Simulation summary

Calculations on Au3Y2Zn6 (space group #189) with r2SCAN yield a ρλ along the worst axis of 19.6 ×10⁻¹⁶ Ω m².
Calculations on Cd2Mg2RbSb3 (space group #47) with HSE06 yield a calculated E_gap of 0.80 eV.
With r2SCAN, we obtain for AgHf2Pt3 (space group #99) a Hf–Pt nearest-neighbor distance of 2.74 angstrom, a nearest-neighbour spacing d(Pt–Pt) of 2.80 angstrom and a Pt–Ag nearest-neighbor distance of 2.81 angstrom.
With r2SCAN, we obtain for LuRhF6 (space group Fm-3m) a volume per atom of 17.1 A^3/atom.
With r2SCAN, we obtain for La3Pt2Au3 (space group Cmcm) a CIELAB lightness L* of 71, a colour parameter a* of 4, a CIE b* of -1 and a chroma C* of 4.
Calculations on InOSc2Zr (space group #123) with r2SCAN yield an indium 5p occupation number per atom of 2.7, a mean energy of the filled indium 5p states measured from the Fermi level of -2.47 eV, an oxygen 2p occupation number per atom of 4.9 and a mean energy of the filled oxygen 2p states measured from the Fermi level of -7.04 eV.
Calculations on CrFeNi2 (space group #123) with r2SCAN yield a modulus of rigidity (G) of 94.3 GPa, an elastic modulus (E) of 240 GPa, a Poisson's coefficient ν of 0.27, a density of 8.19 g/cm³, a B of 175 GPa and a Ranganathan–Ostoja-Starzewski anisotropy index of 1.2.
Calculations on Br4CuIn (space group #112) with r2SCAN+rVV10 yield a normalized first moment of the occupied Br 4p projected density of states about the VBM of -3.24 eV.